Calculated properties

[r2SCAN+rVV10] α-cristobalite SiO2(101) with 4.9 single silanols per nm², band of the antisymmetric C-H stretch of CH3 bonded to C (2 modes per cell) at the reacting site after the step O-H* + Si(nPr)(OMe)3 → O-Si(nPr)(OMe)2* + MeOH, 1.6 nm² cell (remark: the product may have lower forms): mean internuclear distance r of the bonds taking part in the stretch = 1.094 Å, Cartesian IFC between the bonded atoms in the bond direction = 29.6 eV/Å²
[DFT-r2SCAN] amorphous Ga2O3, O atom (bonded to 3 Ga; 2.41 Å from the defect) at an O vacancy holding two H (charge +2; as one H on metal and a hydroxyl; the missing O was bonded to 3 Ga; nearest metals Ga at 1.8 Å, Ga at 1.8 Å, Ga at 2.6 Å, Ga at 3.1 Å and Ga at 3.5 Å) (remark: such values missed their lab check; a learned potential made the glass): ¹⁷O quadrupolar coupling constant C_Q = 5.53 MHz, EFG asymmetry parameter η = 0.34
[transition-state theory on r2SCAN+rVV10] bare (100) face of TiN, reaction [C2H5O]* + MoOCl4 → Cl* + [C2H5O]MoOCl3 at a full inhibitor layer of ethanol (bound by EtOH → C2H5O* + ½ H2; 6.7 per nm²), surface cell area 1.78 nm², p = 10 Pa (remark: not checked against measurements; each molecule is taken to wait as the bound ion; from a constrained structure, not a true saddle; with estimated vibrations): log10 of the reaction probability at 400 °C = -7.6
[HSE06 on r2SCAN geometries] monolayer WSe₂, recoil ejection of Se from the surface, kick 25° from the outward normal at a random open azimuth to the Se atom, which has 3 Se-W bonds to the surface and is outermost, 1.51 nm² cell at 0 K (remark: not checked against measurements): unrelaxed binding energy of Se (cost of removal as a neutral atom, all atoms fixed) = 5.90 eV